At the r²SCAN level, the V2AlC/AlGaN2(000-1) interface shows an interface energy of -0.07 J/m². At the r²SCAN with HSE06 band edges level, WN on c-BN(110) (remark: this method failed its lab check) shows an electron barrier of 4.78 eV and a hole barrier of 1.01 eV. At the HSE06+SOC level, the interface of In0.125Al0.4375Ga0.4375Sb with InAs0.125P0.3125Sb0.5625, strained to GaSb (110) shows an electron barrier from the first layer into the second of -0.739 eV, a hole barrier from the first layer into the second of 0.074 eV, a calculated first layer's gap of 1.008 eV and a calculated second layer's gap of 0.343 eV. At the r²SCAN+rVV10 level, Pt(001) on HfO2(100) (polar orthorhombic hafnia structure) shows a spacing of 1.71 Å. According to r²SCAN, the Ir3Ta/a-Al2O3 interface (remark: a learned potential made the glass; this method failed a lab check: effective work function on HfO₂) has an effective work function of 4.757 eV. According to r²SCAN+rVV10, TiTc(100) deposited on Mg3NF3(100) has a shortest distance across of 2.13 Å and an interface dipole of 2.01 eV. At the r²SCAN+rVV10 with HSE06 band edges level, a K2SO4(010)/InP(110) stack shows a valence offset (film less substrate) of -3.19 eV and a conduction offset (film less substrate) of 3.01 eV. At the HSE06+SOC level, the interface of Ge with Si0.25Ge0.71875Sn0.03125, strained to Ge (001) shows an electron barrier from the first layer into the second of -0.029 eV, a hole barrier from the first layer into the second of 0.122 eV, a calculated first layer's gap of 0.716 eV and a calculated second layer's gap of 0.809 eV. According to dielectric-dependent PBE0, amorphous Ge0.9Mg0.1O1.9 on Ga2AsP (remark: a learned potential made the glass; this method failed its lab check) has a calculated insulator gap of 6.280 eV. According to HSE06+SOC, the interface of In0.6875Al0.1875Ga0.125P with In0.1875Al0.8125As0.4375P0.5625, strained to GaAs (001) has an electron barrier from the first layer into the second of -0.127 eV, a hole barrier from the first layer into the second of 0.171 eV, a calculated first layer's gap of 1.962 eV and a calculated second layer's gap of 2.006 eV. At the HSE06 level, a ZnGeP2(100)/cubic ZnS(100) stack, lattice match 2 (remark: not checked against measurements) shows a valence offset (film less substrate) of 0.78 eV and a conduction offset (film less substrate) of -0.76 eV. At the HSE06 level, Al substituting for Si at the Er3Si5(11-21)/Si(001) interface (1.69×10¹⁴ atoms/cm²) (remark: another sort of site lies lower; a coarse k-mesh; an idealized interface; the same calculation in r2SCAN failed its lab check) shows a shift of the electron barrier (doped less clean) of -0.07 eV. At the r²SCAN level, the Ho/BAs(001) interface shows an interface energy of -1.71 J/m². At the r²SCAN level, the MgAu/α-Ga2O3(0001) interface shows an interface energy of -3.11 J/m². At the r²SCAN+rVV10 level, TiAl(101) on V-terminated V2AlC(0001) (211 MAX structure) shows a work of separation of 4.48 J/m², a work of adhesion (at most twice the metal's surface energy) of 4.09 J/m², a contact angle of 0 degrees and a spacing of 2.22 Å. According to r²SCAN+rVV10, TiS2/monolayer HfS2 has a unrelaxed work of separation of 0.245 J/m², a spacing of 3.265 Å, a work function of the contact of 5.900 eV and a change of vacuum level on adding the sheet of -0.074 eV.